Ni (Fm-3m), Nb on Ni's site next to a vacancy of Ni, in the lowest form on its migration path by GGA-PBEsol (remark: the same calculation in RPBE missed its lab check) -> relaxation volume 1.8 Å³
4H-SiC (P63mc), interstitial C next to interstitial C, in its lowest form at each charge by r2SCAN meta-GGA (remark: not checked against measurements) -> relaxation volume (charge 0) 21.9 Å³, slope of the formation energy with tensile biaxial strain in the (001) plane (charge 0) -787 meV/%, slope of the formation energy with tensile strain under uniaxial stress along [100] (charge 0, minimum over orientations) -457 meV/%, slope of the formation energy with tensile strain under uniaxial stress along [100] (charge 0, maximum over orientations) -30 meV/%
cubic carbon (Fd-3m, No. 227), Be–Mg complex (BeC–MgC), in its lowest form at each charge by DD-r²SCAN -> relaxation volume (charge -1, Fermi level at the valence band top) 10.7 Å³, relaxation volume (charge -1, Fermi level at the conduction band bottom) 9.8 Å³, slope of the formation energy with tensile biaxial strain in the (001) plane (charge -1, Fermi level at the valence band top, minimum over orientations) -609 meV/%, slope of the formation energy with tensile biaxial strain in the (001) plane (charge -1, Fermi level at the valence band top, maximum over orientations) -534 meV/%, slope of the formation energy with tensile strain under uniaxial stress along [110] (charge -1, Fermi level at the valence band top, minimum over orientations) -390 meV/%, slope of the formation energy with tensile strain under uniaxial stress along [110] (charge -1, Fermi level at the valence band top, maximum over orientations) -212 meV/%
diamond cubic silicon (Fd-3m, No. 227), Au–Li complex (Au_Si–Liᵢ), in its lowest form at each charge by HSE06 hybrid DFT (remark: the spin is unsure) -> relaxation volume (charge 0) 8.9 Å³, slope of the formation energy with tensile biaxial strain in the (001) plane (charge 0) -69 meV/%, slope of the formation energy with tensile strain under uniaxial stress along [110] (charge 0, minimum over orientations) -61 meV/%, slope of the formation energy with tensile strain under uniaxial stress along [110] (charge 0, maximum over orientations) -3 meV/%
tetragonal hafnium silicate (I4₁/amd, No. 141), P–vacancy complex (PSi–VHf), in its lowest form at each charge by r2SCAN meta-GGA (remark: not checked against measurements) -> relaxation volume (charge -1, Fermi level at the valence band top) 3.3 Å³, relaxation volume (charge -1, Fermi level at the conduction band bottom) -0.7 Å³, slope of the formation energy with tensile biaxial strain in the (001) plane (charge -1, Fermi level at the valence band top) -52 meV/%, slope of the formation energy with tensile strain under uniaxial stress along [100] (charge -1, Fermi level at the valence band top, minimum over orientations) -87 meV/%, slope of the formation energy with tensile strain under uniaxial stress along [100] (charge -1, Fermi level at the valence band top, maximum over orientations) 37 meV/%
zincblende gallium phosphide, substitutional Rh impurity at the Ga site (RhGa), in its lowest form at each charge by HSE06 hybrid DFT (remark: the spin is unsure; not checked against measurements) -> relaxation volume (charge 0) -6.2 Å³, slope of the formation energy with tensile biaxial strain in the (001) plane (charge 0, minimum over orientations) -44 meV/%, slope of the formation energy with tensile biaxial strain in the (001) plane (charge 0, maximum over orientations) 80 meV/%, slope of the formation energy with tensile strain under uniaxial stress along [110] (charge 0, minimum over orientations) -96 meV/%, slope of the formation energy with tensile strain under uniaxial stress along [110] (charge 0, maximum over orientations) 53 meV/%
cubic scandium oxide (Ia-3, No. 206), Mg–N complex (MgSc–NO), in its lowest form at each charge by DD-r²SCAN (remark: not checked against measurements) -> relaxation volume (charge +1, Fermi level at the valence band top) 1.1 Å³, relaxation volume (charge +1, Fermi level at the conduction band bottom) 2.4 Å³
orthorhombic intermetallic Cu₃Al (Pmmn, No. 59), C–vacancy complex (Cᵢ–V_Cu), vacancy on the 4e Cu site, with the a axis shorter than b by r2SCAN meta-GGA -> relaxation volume (192-site supercell) 4.6 Å³, distance from the defect atom to the nearest Cu atom 1.91 Å, distance from the C defect atom to the center of the vacant site 1.69 Å, Bader charge of the C defect atom -1.88 e
theta-Al2O3 (C2/m), Ga on Al's site next to Hf on Al's site, in its lowest form at each charge by r2SCAN meta-GGA (remark: not checked against measurements) -> relaxation volume (charge -1, Fermi level at the valence band top) 13.6 Å³, relaxation volume (charge -1, Fermi level at the conduction band bottom) 6.4 Å³, slope of the formation energy with tensile biaxial strain in the (001) plane (charge -1, Fermi level at the valence band top) -207 meV/%, slope of the formation energy with tensile strain under uniaxial stress along [100] (charge -1, Fermi level at the valence band top) -26 meV/%
α-quartz silica, P–S complex (PSi–SO), in its lowest form at each charge by DD-r²SCAN (remark: not checked against measurements) -> relaxation volume (charge +1, Fermi level at the valence band top) 8.8 Å³, relaxation volume (charge +1, Fermi level at the conduction band bottom) 29.5 Å³, slope of the formation energy with tensile biaxial strain in the (001) plane (charge +1, Fermi level at the valence band top) -35 meV/%, slope of the formation energy with tensile strain under uniaxial stress along [100] (charge +1, Fermi level at the valence band top, minimum over orientations) -37 meV/%, slope of the formation energy with tensile strain under uniaxial stress along [100] (charge +1, Fermi level at the valence band top, maximum over orientations) 15 meV/%
zinc-blende GaAs (F-43m), Ir on Ga's site, in its lowest form at each charge by DD-r²SCAN (remark: the spin is unsure) -> relaxation volume (charge 0) -2.0 Å³, slope of the formation energy with tensile biaxial strain in the (001) plane (charge 0, minimum over orientations) -59 meV/%, slope of the formation energy with tensile biaxial strain in the (001) plane (charge 0, maximum over orientations) 45 meV/%, slope of the formation energy with tensile strain under uniaxial stress along [110] (charge 0, minimum over orientations) -29 meV/%, slope of the formation energy with tensile strain under uniaxial stress along [110] (charge 0, maximum over orientations) 22 meV/%
zinc-blende ZnSe (F-43m), Li on Zn's site next to N on Se's site, in its lowest form at each charge by HSE06 hybrid DFT (remark: the pair may not be bound; not checked against measurements) -> relaxation volume (charge -2, Fermi level at the valence band top) -26.3 Å³, relaxation volume (charge -2, Fermi level at the conduction band bottom) -49.4 Å³, slope of the formation energy with tensile biaxial strain in the (001) plane (charge -2, Fermi level at the valence band top) 87 meV/%, slope of the formation energy with tensile strain under uniaxial stress along [110] (charge -2, Fermi level at the valence band top, minimum over orientations) 38 meV/%, slope of the formation energy with tensile strain under uniaxial stress along [110] (charge -2, Fermi level at the valence band top, maximum over orientations) 49 meV/%
monoclinic hafnium oxide (P2₁/c, No. 14), In–Ta complex (InHf–TaHf), in its lowest form at each charge by DD-r²SCAN (remark: not checked against measurements) -> relaxation volume (charge -1, Fermi level at the valence band top) 3.0 Å³, relaxation volume (charge -1, Fermi level at the conduction band bottom) 1.8 Å³
β-gallium oxide, Zn–Zn complex (ZnGa–ZnGa), in its lowest form at each charge by r2SCAN meta-GGA (remark: not checked against measurements) -> relaxation volume (charge -1, Fermi level at the valence band top) 5.9 Å³, relaxation volume (charge -1, Fermi level at the conduction band bottom) -1.3 Å³
wurtzite AlN (P63mc), C on N's site next to Ca on Al's site, in its lowest form at each charge by DD-r²SCAN (remark: not checked against measurements) -> relaxation volume (charge -1, Fermi level at the valence band top) 15.9 Å³, relaxation volume (charge -1, Fermi level at the conduction band bottom) 8.9 Å³, slope of the formation energy with tensile biaxial strain in the (001) plane (charge -1, Fermi level at the valence band top) -537 meV/%, slope of the formation energy with tensile strain under uniaxial stress along [100] (charge -1, Fermi level at the valence band top) -191 meV/%
cubic zinc sulfide, Ag–vacancy complex (AgZn–VZn), in its lowest form at each charge by HSE06 hybrid DFT (remark: not checked against measurements) -> relaxation volume (charge -1, Fermi level at the valence band top) 4.9 Å³, relaxation volume (charge -1, Fermi level at the conduction band bottom) -5.2 Å³, slope of the formation energy with tensile biaxial strain in the (001) plane (charge -1, Fermi level at the valence band top, minimum over orientations) -52 meV/%, slope of the formation energy with tensile biaxial strain in the (001) plane (charge -1, Fermi level at the valence band top, maximum over orientations) 49 meV/%, slope of the formation energy with tensile strain under uniaxial stress along [110] (charge -1, Fermi level at the valence band top, minimum over orientations) -38 meV/%, slope of the formation energy with tensile strain under uniaxial stress along [110] (charge -1, Fermi level at the valence band top, maximum over orientations) 64 meV/%
monoclinic ZrO2 (P21/c), Nb on Zr's site next to Sc on Zr's site, in its lowest form at each charge by HSE06 hybrid DFT (remark: not checked against measurements) -> relaxation volume (charge 0) -4.4 Å³, slope of the formation energy with tensile biaxial strain in the (001) plane (charge 0) 86 meV/%, slope of the formation energy with tensile strain under uniaxial stress along [100] (charge 0) 26 meV/%
wurtzite gallium nitride, As–Li complex (AsN–LiGa), in its lowest form at each charge by DD-r²SCAN (remark: not checked against measurements) -> relaxation volume (charge 0) 9.5 Å³, slope of the formation energy with tensile biaxial strain in the (001) plane (charge 0) -57 meV/%, slope of the formation energy with tensile strain under uniaxial stress along [100] (charge 0, minimum over orientations) -102 meV/%, slope of the formation energy with tensile strain under uniaxial stress along [100] (charge 0, maximum over orientations) 130 meV/%
rhombohedral lanthanum aluminate (R-3c, No. 167), F–Mg complex (FO–MgAl), in its lowest form at each charge by HSE06 hybrid DFT (remark: rough, as the host's stress is far from linear; not checked against measurements) -> relaxation volume (charge +1, Fermi level at the valence band top) 7.9 Å³, relaxation volume (charge +1, Fermi level at the conduction band bottom) 6.4 Å³
CuAu-type In₀.₅Ga₀.₅As, substitutional Fe impurity at the Ga site (FeGa), an ordered alloy, in its lowest form at each charge by HSE06 hybrid DFT (remark: not checked against measurements) -> relaxation volume (charge -1, Fermi level at the valence band top) 0.5 Å³, relaxation volume (charge -1, Fermi level at the conduction band bottom) -16.2 Å³, slope of the formation energy with tensile biaxial strain in the (001) plane (charge -1, Fermi level at the valence band top) 11 meV/%, slope of the formation energy with tensile strain under uniaxial stress along [100] of the tetragonal cell (charge -1, Fermi level at the valence band top) 5 meV/%
RuO2 (P42/mnm), He trapped at a vacancy of O, He next to 3 Ru and 1 O by r2SCAN meta-GGA (remark: run without spin, though r2SCAN would give the crystal moments; rough, from a coarse k-mesh) -> relaxation volume 3.4 Å³
Ni2Al3 (P-3m1), Cl trapped at a vacancy of Ni, Cl next to 4 Al by r2SCAN meta-GGA (remark: rough, from a coarse k-mesh) -> relaxation volume 13.4 Å³
hexagonal tantalum nitride (P-62m, No. 189), Brᵢ diffusion, at rest Br takes a site of N and pushes that atom out, at the highest saddle for diffusion along [001], Br next to 5 Ta and 6 N, host N displaced off the lattice sites by r2SCAN meta-GGA (remark: rough, from a coarse k-mesh) -> relaxation volume 26.0 Å³
cubic cobalt disilicide (Fm-3m, No. 225), Arᵢ diffusion, at rest Ar takes a site of Co and pushes that atom out, at the highest saddle for diffusion in three dimensions, Ar next to 8 Si and 2 Co, host Co displaced off the lattice sites by r2SCAN meta-GGA (remark: rough, from a coarse k-mesh) -> relaxation volume 31.9 Å³
diamond-cubic Ge (Fd-3m), interstitial vanadium (V, which isn't a vacancy), in its lowest form at each charge by r2SCAN meta-GGA -> relaxation volume (charge +2, Fermi level at the valence band top) 14.4 Å³, relaxation volume (charge +2, Fermi level at the conduction band bottom) 29.3 Å³, slope of the formation energy with tensile biaxial strain in the (001) plane (charge +2, Fermi level at the valence band top) -84 meV/%, slope of the formation energy with tensile strain under uniaxial stress along [110] (charge +2, Fermi level at the valence band top) -41 meV/%
trigonal intermetallic Cu₂Al₃ (P-3m1, No. 164), O at a vacancy of Cu near Cu on Al's site, replacing one 1a Al atom by r2SCAN meta-GGA -> relaxation volume (180-site supercell) -1.9 Å³, distance from the defect atom to the nearest Al atom 1.77 Å, Bader charge of the O defect atom -1.84 e
cubic boron nitride, Mg–Si complex (MgB–SiB), in its lowest form at each charge by r2SCAN meta-GGA (remark: not checked against measurements) -> relaxation volume (charge +1, Fermi level at the valence band top) 16.7 Å³, relaxation volume (charge +1, Fermi level at the conduction band bottom) 17.3 Å³, slope of the formation energy with tensile biaxial strain in the (001) plane (charge +1, Fermi level at the valence band top, minimum over orientations) -649 meV/%, slope of the formation energy with tensile biaxial strain in the (001) plane (charge +1, Fermi level at the valence band top, maximum over orientations) -629 meV/%, slope of the formation energy with tensile strain under uniaxial stress along [110] (charge +1, Fermi level at the valence band top, minimum over orientations) -343 meV/%, slope of the formation energy with tensile strain under uniaxial stress along [110] (charge +1, Fermi level at the valence band top, maximum over orientations) -289 meV/%
face-centered cubic cobalt, substitutional Pt impurity (PtCo) by RPBE (remark: this method missed its lab check) -> relaxation volume 5.7 Å³, slope of the formation energy with tensile biaxial strain in the (111) plane -97 meV/%, slope of the formation energy with tensile strain under uniaxial stress along [100] -18 meV/%
zircon-type ZrSiO₄, P–vacancy complex (PSi–VO), in its lowest form at each charge by r2SCAN meta-GGA (remark: not checked against measurements) -> relaxation volume (charge +1, Fermi level at the valence band top) -3.8 Å³, relaxation volume (charge +1, Fermi level at the conduction band bottom) 0.6 Å³, slope of the formation energy with tensile biaxial strain in the (001) plane (charge +1, Fermi level at the valence band top) 24 meV/%, slope of the formation energy with tensile strain under uniaxial stress along [100] (charge +1, Fermi level at the valence band top, minimum over orientations) 3 meV/%, slope of the formation energy with tensile strain under uniaxial stress along [100] (charge +1, Fermi level at the valence band top, maximum over orientations) 20 meV/%
Ti2CN (I41/amd), interstitial O, most stable site, O takes a site of N and pushes that atom out, O next to 6 Ti and 1 C, one N atom moved from its own site to a site of C, host C displaced off the lattice sites by r2SCAN meta-GGA (remark: rough, from a coarse k-mesh) -> relaxation volume 8.2 Å³
B4 zinc oxide, substitutional Pb impurity at the Zn site (PbZn), in its lowest form at each charge by r2SCAN meta-GGA (remark: not checked against measurements) -> relaxation volume (charge +1, Fermi level at the valence band top) 14.4 Å³, relaxation volume (charge +1, Fermi level at the conduction band bottom) 16.1 Å³, slope of the formation energy with tensile biaxial strain in the (001) plane (charge +1, Fermi level at the valence band top) -147 meV/%, slope of the formation energy with tensile strain under uniaxial stress along [100] (charge +1, Fermi level at the valence band top) -39 meV/%
alpha-calcium fluoride, La–vacancy complex (LaCa–VF), in its lowest form at each charge by DD-r²SCAN (remark: not checked against measurements) -> relaxation volume (charge 0) 13.7 Å³, slope of the formation energy with tensile biaxial strain in the (001) plane (charge 0) -116 meV/%, slope of the formation energy with tensile strain under uniaxial stress along [110] (charge 0, minimum over orientations) -36 meV/%, slope of the formation energy with tensile strain under uniaxial stress along [110] (charge 0, maximum over orientations) -29 meV/%